Q: What does PBE+D3(BJ) give for In2SeS in #156?
A: The lowest optical phonon at the zone centre (negative if imaginary) is 23.06 cm⁻¹.

Task: estimate the PET-OMAD-S (machine-learned potential) result for CuPt-ordered GaInSb2 (+1% uniaxial strain along [0001]).
Answer: volume 31.7 Å³ per atom

Task: estimate the LDA result for Mn2SrBaO6 in #187 (+2.4% uniaxial strain along [1-100]) (remark: not the ground state).
Answer: magnetic moment 0.59 μB per atom

Q: What does PET-OMat-S (machine-learned potential) give for Au2CuIn3Sn6 in P3m1?
A: The volume is 26.0 Å³ per atom.

Q: What does MACE-MPA-0 (machine-learned potential) give for ZnCd3Se4 in #8 (remark: without LO-TO splitting)?
A: The highest zone-center phonon is 189 cm⁻¹.

Q: What does r²SCAN give for MoW4N5 in #187?
A: The volume is 10.2 Å³ per atom.

Task: estimate the PBE+D3(BJ) result for portlandite CaH2O2 (+1.5% biaxial strain in the (0001) plane, other dimensions held).
Answer: mean distance to the nearest neighbour 1.256 Å, shortest distance from O to its first shell of neighbours 0.974 Å and longest distance from O to its first shell of neighbours 0.974 Å

Task: estimate the SCAN result for tetragonal perovskite VPbO3 (+2.25% biaxial strain in the (001) plane).
Answer: largest spin moment on one atom 0.978 μB

Task: estimate the GGA-PBE result for Zn5Mg3O8 in #6 (remark: doubtful: it includes the strain energy of another functional's geometry).
Answer: formation energy -1.86 eV per atom

Task: estimate the GGA-PBEsol result for Ga2Mg4O7 in #194 (at 4 GPa).
Answer: electron effective mass 0.30 electron masses

Task: estimate the r²SCAN result for BaGe2O5 in P-1.
Answer: hole mass (harmonic mean over directions) 2.572 m_e

Task: estimate the optB88-vdW result for WSn3Te8 in P-6m2.
Answer: lowest optical phonon at the zone centre (negative if imaginary) -29.69 cm⁻¹

Task: estimate the GGA-PBE result for PtFeGd in #74 (-1.2% biaxial strain in the (001) plane).
Answer: density of states within about 0.2 eV of the Fermi level 0.840 states/eV per atom, spin polarisation near the Fermi level -51.64 %, largest spin moment on one atom 6.653 μB, energy relative to the unstrained cell 3.478 meV/atom and mean in-plane stress, positive in tension -2.516 GPa

Q: What does PET-OMat-S (machine-learned potential) give for Co4B3 in #15 (+1% uniaxial strain along [001])?
A: The volume is 8.3 Å³ per atom.

Q: What does SevenNet-l3i5 (machine-learned potential) give for Cu2Mn2AsBi in #99 (remark: without LO-TO splitting)?
A: The highest zone-center phonon is 190 cm⁻¹.

Q: What does GGA-PBEsol give for cubic SrTiO3 in Pm-3m (at 6 GPa) (remark: doubtful)?
A: The hole mass (harmonic mean over directions) is 1.089 m_e.